First-principles data

r2SCAN+rVV10 run on amorphous SiBCN with 8 at.% H (Si₂₈B₂₄N₅₄C₈H₁₀ model), one CH4 molecule, at one cell's bottleneck, in a ring of 5 Si, 3 B, 2 C and 6 N atoms, centred 1.58 Å from the nearest atom of the undisturbed glass, closest contact H to B 1.81 Å, at the transition state (remark: the glass is a bond-switching model; for the intact gas, which may also react with the glass) finished: highest harmonic frequency from the guest-only partial Hessian = 3230 1/cm, harmonic vibrational frequency of the guest's 2nd highest mode with the glass atoms frozen = 3200 1/cm, ω_harm of the guest (3rd highest mode, fixed host) = 3100 1/cm, 4th highest guest harmonic frequency in the frozen-host approximation = 2970 1/cm, 5th highest guest harmonic frequency in the frozen-host approximation = 1550 1/cm, 6th highest guest harmonic frequency in the frozen-host approximation = 1530 1/cm
RPBE on rescaled r2SCAN geometries run on nickel monoaluminide (Pm-3m), freestanding (111) thin film (t = 0.74 nm), 9 atomic layers thick, Al-terminated top and bottom, top side covered with 7.1 ordered O adatoms per nm², current in the [1-21] direction at 300 K (remark: not checked against measurements) finished: ballistic-limit G/W = 4.95 G₀/nm, Sharvin conductance per unit cross section GSh/A = 0.506 ×10¹⁵ S/m², ratio of ballistic conductance per cross-sectional area to that of the bulk = 0.499, electrical conductivity normalized to the bulk value for the same constant relaxation time = 0.419, ballistic conductance relative to the clean film along the same crystal direction = 0.503
r2SCAN+rVV10 run on bare Cu(111), 0.66 nm² cell finished: WF = 4.95 eV
ωB97M-V/SMD//B3LYP-D4 run on the third transition state in the aqueous cleavage of the Si-N bond of Si(NH2)(OH)2-N(SiH3)2 (a cluster model of silicon nitride) by water (helped by H3PO4), 3 further explicit waters, etchant at 1 mol/L, associative path; at this point: H transfer finished: Si-N Wiberg bond order (bond to the leaving group) = 0.54, IAO net charge q(Si) of the central atom = 1.81 e, leaving-nitrogen IAO charge = -1.24 e
r2SCAN with HSE06 band edges run on macedonite (lead(II) titanate), substitutional Sb impurity at the Pb site, at the chemical-potential limit giving the lowest formation energy, Δμ(Sb) = 0 eV, Δμ(Pb) = -0.34 eV (elemental references) (remark: not checked against measurements) finished: defect formation energy at the valence band maximum (q = +3) = -1.78 eV, defect formation energy at the valence band maximum (q = +1) = -1.57 eV, defect formation energy at the valence band maximum (q = 0) = 1.31 eV, E_form (EF at midgap) = -0.05 eV
ωB97M-V/SMD//B3LYP-D4 run on breaking of the Si-Ge bond in a cluster model of SiGe, SiH₂F-GeH₃, on reaction with F⁻ in the aqueous phase, associative pathway, 3 additional explicit waters, etchant concentration 1 mol/L (remark: this method missed its lab check; the change with temperature is unreliable; ωB97M-V's barriers for Ge and SiGe are far above those from measured etch rates) finished: overall free-energy barrier ΔG‡ (80 °C, largest climb from the reactants or any earlier minimum) = 56.2 kJ mol⁻¹, per-bond log10 TST rate (rate in s⁻¹) for 1 M etchant at T = 80 °C = 4.5
r2SCAN+rVV10 run on single Pt adatom on the bare Ti termination of TiN(111), prior to any reaction with the substrate (remark: this method missed its lab check; the slab's magnetism may be an artefact) finished: energy required to remove the adatom from the surface to vacuum as a free atom = 7.12 eV
r2SCAN+rVV10 run on layer-ordered wurtzite AlN with Y on 8.33% of cation sites, all in every second (0001) cation layer, stress-free conditions, Al₄₄Y₄N₄₈ computational cell, 48 formula units reversing polarization by the lowest-barrier unconstrained path located (remark: not checked against measurements) finished: barrier height for polarization switching = 82.4 meV per formula unit
HSE06 ΔSCF on r2SCAN+rVV10 geometries run on am-SiO₂ with a surface OH concentration of 4.1 per nm², C atom (in C8H20HfO4; bonded to 3 H and C; C-C 1.52 Å; one of 3 alike) of reacted Hf(OEt)4 (split into C6H15HfO3 (on O) and C2H5O (on Si)), adsorbate coverage of 0.34 per nm² (remark: not checked against measurements; one small patch, and a learned potential made the glass; the surface is metastable, as it has a lower form; other products may be lower) finished: core-level C 1s binding-energy shift (relative to C bonded to 3 H and C in gaseous Hf(OEt)4) = -0.68 eV
ωB97M-V without VV10//ωB97X-D3(BJ) run on gaseous AsO2(OH), name: hydroxodioxoarsenic finished: permanent dipole moment = 2.78 D
transition-state theory on optB88-vdW//r2SCAN+rVV10 run on bare Ru(0001), HfI4 adsorbed on a full inhibitor layer of 3-hexyne (bound by hexyne → C6H9* + ½ H2; 3.2 per nm²), less one molecule per cell,, 1.57 nm² cell, gas at 10 Pa (remark: not checked against measurements; it binds more strongly between the inhibitors; with estimated vibrations) finished: log10 θ_mol,eq (fractional, non-reactive) at 250 °C = -8.6
rev-vdW-DF2//r2SCAN+rVV10 run on mono-F-terminated Si(111), one F per top-layer Si, etch step (*Si)3SiF + HF(g) → (*Si)2SiF2 + *SiH (HF breaking the Si-Si back bond), cell area 1.15 nm² (remark: not checked against measurements) finished: binding energy of the reactant on the surface before reaction (negative if bound) = -0.09 eV, reaction energy ΔEr from the isolated reactants to the product = -0.40 eV
r²SCAN run on amorphous InGaZnO4 of low density (4.75 g/cm³), In atom (bonded to 5 O; 3.66 Å from the defect) at an O vacancy holding one H (charge -1; as H on metal; the missing O was bonded to 2 In and 1 Zn; nearest metals Zn at 1.8 Å, In at 2.3 Å, In at 2.3 Å, Ga at 3.2 Å and Ga at 3.7 Å) (remark: not checked against measurements; a learned potential made the glass; metals trap two of the electrons, and in HSE06 such forms are almost never as stable as charge +1; without the cell's charged background, about 0.2 eV higher per unit of positive charge; with the core hole its sign may differ) finished: initial-state In 1s core-level binding energy shift relative to the In average in the defect-free film = -0.06 eV, change in the atom's initial-state In 1s binding energy on introducing the defect = -0.04 eV
DLPNO-CCSD(T)/CBS//B3LYP-D4 plus ωB97M-V/SMD solvation with no outer waters and a literature proton hydration energy run on ligand exchange [ZrCl₃(OH)(H₂O)₂] + Cl⁻ + H⁺ ⇌ [ZrCl₄(H₂O)₂] + H₂O in water (remark: not checked against measurements, and ωB97M-V/SMD's mean absolute error on binding constants is 8.1 log units) finished: log10 equilibrium constant (25 °C) = 5.0
r2SCAN with HSE06 band edges + a polaron self-interaction correction run on rutile TiO2 (P42/mnm), interstitial P (remark: a lower state may be missing; an unsure finite-size correction; the host's gap is unsure) finished: charge-state transition level (5+/4+) referenced to the VBM = 3.18 eV, charge-state transition level (5+/4+) under the CBM = 0.20 eV
optB88-vdW//rev-vdW-DF2 run on dissociation of an adsorbed C6 chain into CCCC* and C2* on the Ni/Si-terminated NiSi(111) surface, chain-C6: a chain of bare carbon atoms (remark: the same calculation in rev-vdW-DF2 missed its lab check; the surface itself rearranges; the saddle has no imaginary mode on a rigid slab; the barrier may be too low, as DFT didn't follow the whole path) finished: activation barrier relative to the adsorbed reactant = 1.37 eV